GAM predicts that SrSbO₂Cl [#63] has a mean atomic volume of 20.1 Å³ per atom.

r2SCAN meta-GGA predicts that AgInGa₄Te₃SSe₄ [#8] has an enthalpy of formation of -0.53 eV/atom.

HSE06+D3(BJ) predicts that Zr₂SnS₅Se [#156] has a computed E_g^dir of 1.826 eV.

r2SCAN meta-GGA predicts that NbPS [#71] has a lowest zone-center optical phonon frequency (negative if imaginary) of 130.5 cm⁻¹.

r2SCAN meta-GGA predicts that InAlPAs [#160] ((0001) biaxial strain, ε_∥ = +3%, ε_⊥ = 0) has a total energy per atom referenced to zero strain of 22.50 meV atom⁻¹ and a mean in-plane normal stress in the tension-positive convention of 4.658 GPa.

AM05 gives InGaAl₂N₄ [#12] (under 7.5 GPa) a computed band-gap energy of 2.27 eV.

r2SCAN meta-GGA gives In₄N₃As [#156] (-2.4% strain applied along the [0001] axis) a lowest zone-center optical phonon frequency (negative if imaginary) of 33.96 cm⁻¹.

r²SCAN0 predicts that CdHg₂STe₂ [#156] (using the MgHg₂STe₂ cell parameters) has a computed band-gap energy of 1.03 eV.

PBEsol+DMFT predicts that SrFe2PAs [I4mm] has a maximum dynamically screened moment of a d shell in the paramagnetic state of 0.285 μB, a max. d-shell μ_inst of 1.744 μB and a mass enhancement m*/m of 1.430.

r2SCAN meta-GGA gives FeSeS [#31] a mean atomic volume of 14.9 Å³ per atom.

MS1 gives Ti₃HfCN₃ [#99] an enthalpy of formation of -1.56 eV/atom.

GGA-PBEsol gives MnAu₂Ga [#225] (-1.2% strain applied along the [110] axis) (remark: doubtful: a reported test of magnetic order or of stability may not show what is said of it) a total energy per atom referenced to zero strain of -0.092 meV atom⁻¹.